Calculated properties

## AlN(10-10), with one NH2 on each top Al and one H on each top N, etch step *Al + *NH + HF(g) + HF(g) → *Al-F + *NH-H + HF(g) (HF splitting its H-F bond over Al and NH, with a second HF as the proton's relay), 0.93 nm² cell
r²SCAN+rVV10 results
remark: other bonds change too; the saddle covers only a later part of the step
Al-F distance at the transition state (a bond that the reaction forms): 2.25 Å
F-H distance at the transition state (a bond that the reaction forms): 1.04 Å
N-H distance at the transition state (a bond that the reaction forms): 1.02 Å
F···H distance in the TS, shorter of the two bonds that break: 1.28 Å
F···H distance in the TS, longer of the two bonds that break: 2.10 Å